crystal; space group; case; method; remark; computed Eg^dir [eV]
ordered InP0.5As0.5; Pca2_1; (100) facet, 7.3 Å film; r2SCAN; -; 1.615
ZrS2I2; P-1; 2D sheet, 3 layers; HSE06+D3; -; 2.212
Mg8SiSn3; Pm-3m; (111) surface, 3.8 Å film; r2SCAN; -; 0.778
ordered Cd0.8Hg0.2S0.8Se0.2; Cm; (010) facet, 8.3 Å film; PBEsol; -; 1.376
Pb3Sn2SeTe4; Imm2; -; HISS; -; 0.670
GeTe2; I-42d; (110) surface, 12.4 Å film; LDA; doubtful: the gap is so narrow that the bands may be crossed or inverted; 0.355
MoO2Cl2; Cc; sheet, 2 layers; HSE06; -; 3.279
CdZn2S3; R3m; (11-20) facet, 7.8 Å film; HISS; -; 3.764
BeZnGe2As4; I-4; (100) facet, 8.3 Å film; r2SCAN; -; 0.725
Mg3Zn3S5Se; Cm; (010) facet, 17.7 Å film; HSE12; -; 4.024
CdSiN2; Pna2_1; (010) facet, 10.0 Å film; SCAN+rVV10; -; 2.064
PoGa2Se4; I4/m; -; r2SCAN; -; 2.045
FrTlCl3; -; thin (110)-oriented layer, about 8 Å thick, with Br for the outermost Cl; HSEsol; -; 2.640
ScTe4; P4/mcc; (100) surface, 12.6 Å film; PBEsol; -; 0.320
Rb2Se5; C2/m; (010) facet, 12.7 Å film; HSE06; -; 1.607
GaAlS3; Pnma; (010) facet, 3.6 Å film; LDA; -; 2.540